First-principles data

crystal  system  method  remark  result
bare (110)-oriented molybdenum surface  Cl atom (in Cl3Ti; bonded to Ti, and to Mo of the surface) of the adsorbed product of the step TiCl4 → TiCl3* + Cl*, coverage 0.89 per nm²  r²SCAN ΔSCF on r²SCAN+rVV10 geometries  not checked against measurements; the product may have lower forms  Cl 2p3/2 XPS chemical shift referenced to Cl bonded to Ti in the free TiCl4 molecule after addition of the adsorbate-free surface's work function -2.32 eV; Cl 2p3/2 binding-energy shift excluding final-state relaxation, relative to Cl bound to Ti in gaseous TiCl4 and aligned to the vacuum level by adding the adsorbate-free work function 0.11 eV; final-state term of ΔBE(Cl 2p3/2) vs. Cl bonded to Ti in gas-phase TiCl4, after adding the work function Φ of the adsorbate-free surface -2.43 eV
bare (0001)-oriented ruthenium surface  Cl atom (bonded to Al) of intact adsorbed AlCl3, coverage 0.99 per nm²  r²SCAN ΔSCF on r²SCAN+rVV10 geometries  not checked against measurements; at best metastable, as a reacted form is lower  Cl 2p3/2 XPS chemical shift referenced to Cl bonded to Al in the free AlCl3 molecule after addition of the adsorbate-free surface's work function -3.17 eV; Cl 2p3/2 binding-energy shift excluding final-state relaxation, relative to Cl bound to Al in gaseous AlCl3 and aligned to the vacuum level by adding the adsorbate-free work function -1.08 eV; final-state term of ΔBE(Cl 2p3/2) vs. Cl bonded to Al in gas-phase AlCl3, after adding the work function Φ of the adsorbate-free surface -2.09 eV